Calculations on BeZn5O6 [P31m, #157] with PBEsol (remark: doubtful) yield a static dielectric constant of 9.6.
With PBEsol, we obtain for MgLa2SiO6 [R-3, #148] a static dielectric constant of 25.1.
With r2SCAN, we obtain for Cs2PoCl6 [Fm-3m, #225] a static dielectric constant of 6.5.
Calculations on CaBiS2Br [C2/m] with r2SCAN yield a static dielectric constant of 19.8.
Calculations on SOBr2 [P21/m] with r²SCAN+D3(BJ)-ATM yield a static dielectric constant of 4.5.
Calculations on InAlSe2 [Cc] with PBEsol (remark: doubtful) yield a static dielectric constant of 25.3.
With r2SCAN, we obtain for GaAl4BAs6 [Cm, #8] (remark: doubtful) a static dielectric constant of 11.2.
Calculations on Li2AgBiBr6 [R3, #146] (+3% biaxial strain in the (0001) plane) with r2SCAN yield a static dielectric constant of 17.5.